Calculated properties

Within HSE06+D3(BJ)//r2SCAN+rVV10, an individual Ti atom on an uncovered GaAs(110) substrate (remark: the same calculation in r2SCAN+rVV10 missed its lab check on metal adatoms; the adatom is metastable, as it's lower once it enters or rearranges the surface; it lies within the top layers, so is no ordinary adatom; functionals disagree on its spin) is found to have an adsorption energy from the free atom (negative if bound) of -3.627 eV.

a single Mo adatom on monolayer h-BN under 1.5% of biaxial tension was studied in r2SCAN+rVV10 (remark: this method missed its lab check on metal adatoms), where its adsorption energy from the free atom (negative if bound) equals -0.254 eV.

Within RPBE, a single Co adatom on Al(111) with Si in a quarter of its top layer (remark: the same calculation in r2SCAN+rVV10 missed its lab check on metal adatoms; the adatom is metastable, as it's lower once it enters or rearranges the surface; it's partly embedded in the top layer; the added element's arrangement is assumed) is found to have an adsorption energy from the free atom (negative if bound) of -4.267 eV.

Within DFT (PBEsol), a single tin atom on the (0001) face of zinc (remark: the same calculation in r2SCAN+rVV10 missed its lab check on metal adatoms) is found to have an adsorption energy from the free atom (negative if bound) of -2.774 eV.

Within DFT (PBEsol), a single Bi adatom on monolayer 1T-SnS2 (remark: the same calculation in r2SCAN+rVV10 missed its lab check on metal adatoms) is found to have an adsorption energy from the free atom (negative if bound) of -1.676 eV.

a single Co adatom on Ta(110) with Mo in a quarter of its top layer was studied in DFT (PBEsol) (remark: the same calculation in r2SCAN+rVV10 missed its lab check on metal adatoms; functionals disagree on its spin; the added element's arrangement is assumed), where its adsorption energy from the free atom (negative if bound) equals -5.505 eV.

an adsorbed Na monomer on clean θ-TaN(0001) (Ta-terminated) was studied in RPBE (remark: the same calculation in r2SCAN+rVV10 missed its lab check on metal adatoms), where its adsorption energy from the free atom (negative if bound) equals -2.144 eV.

one molybdenum adatom on a 1×1 commensurate copper overlayer two atomic layers thick on Pt(111) was studied in RPBE (remark: the same calculation in r2SCAN+rVV10 missed its lab check on metal adatoms; the adatom is metastable, as it's lower once it enters or rearranges the surface; it's partly embedded in the top layer; functionals disagree on its spin; the added element's arrangement is assumed), where its adsorption energy from the free atom (negative if bound) equals -2.303 eV.